Simulation summary

Q: What does PBEsol on HSE06 geometries give for interstitial H (charge -1; 5.2 Å into the amorphous HfO2 from the interface; nearest its centre are H at 0.0 Å, Hf at 2.0 Å and Hf at 2.1 Å) in a stack of amorphous HfO2 on amorphous SiO2 (remark: atoms' shifts narrowly missed their lab check; one small model of the interface; includes a wider rearrangement of the stack)?
A: The defect-induced initial-state O 1s CLS of a single atom at 3.3 Å from the centre of the defect is -0.03 eV, the defect-induced initial-state O 1s CLS of a single atom at 3.6 Å from the centre of the defect is -0.28 eV, the defect-induced initial-state O 1s CLS of a single atom at 3.7 Å from the centre of the defect is -0.20 eV and the defect-induced initial-state Hf 4f CLS of a single atom at 3.8 Å from the centre of the defect is 0.00 eV.

Q: What does PBEsol on HSE06 geometries give for a Ge dangling bond (backed by two Ge and one Si) (charge 0; spin moment 1 μB; 0.5 Å into the Si0.25Ge0.75 from the interface; nearest its centre are Ge at 0.0 Å, Si at 2.5 Å and Ge at 2.5 Å) in a stack of SiO2 on fully relaxed (001) Si0.25Ge0.75 (remark: atoms' shifts narrowly missed their lab check; one small model of the interface; the alloy is an ordered stand-in)?
A: The defect-induced initial-state O 1s CLS of a single atom at 4.1 Å from the centre of the defect is -0.01 eV, the defect-induced initial-state Si 2p CLS of a single atom at 4.2 Å from the centre of the defect is 0.00 eV and the defect-induced initial-state Si 2p CLS of a single atom at 4.3 Å from the centre of the defect is -0.01 eV.